Simulation summary

amorphous In-Ga-O with In:Ga = 1:5, Ga atom (bonded to 4 O at 1.80 to 1.88 Å) (the higher in coupling of 2 such), undefected host, quenched structure no. 7 / HSE06 on r²SCAN geometries (remark: such values missed their lab check; a learned potential made the glass) / C_Q (e²qQ/h) of ⁷¹Ga: -20.6 MHz
amorphous In-Ga oxide (In:Ga = 1:2), Ga atom (bonded to 4 O at 1.77 to 1.97 Å), defect-free, quenched sample 6 / HSE06 on r²SCAN geometries (remark: such values missed their lab check; a learned potential made the glass) / C_Q (e²qQ/h) of ⁷¹Ga: -29.1 MHz
a-InGaZnO (In:Ga:Zn = 1:4:1), Ga atom (bonded to 4 O; 3.43 Å from the defect) at interstitial H (charge -1; as H on metal; nearest metals Ga at 1.6 Å, Ga at 2.1 Å, In at 3.1 Å, Ga at 3.3 Å and Ga at 3.4 Å) / HSE06 on r²SCAN geometries (remark: such values missed their lab check; a learned potential made the glass; usually not the lowest form at this charge; includes a lasting rearrangement of the glass) / C_Q (e²qQ/h) of ⁷¹Ga: 13.1 MHz
amorphous Ga-Zn-O with Ga:Zn = 5:1, Ga atom (bonded to 4 O at 1.85 to 1.90 Å), undefected host, quenched structure no. 3 / r2SCAN meta-GGA (remark: such values missed their lab check; a learned potential made the glass) / C_Q (e²qQ/h) of ⁷¹Ga: 19.5 MHz / η_Q: 0.89
Ga2O3 (amorphous), Ga atom (bonded to 5 O; 2.42 Å from the defect) at an O vacancy (charge +2; the missing O was bonded to 3 Ga; nearest metals Ga at 1.8 Å, Ga at 2.1 Å, Ga at 2.4 Å, Ga at 2.8 Å and Ga at 3.3 Å) / r2SCAN meta-GGA (remark: such values missed their lab check; a learned potential made the glass; the structure isn't a minimum in HSE06; includes a lasting rearrangement of the glass) / C_Q (e²qQ/h) of ⁷¹Ga: 19.6 MHz / η_Q: 0.23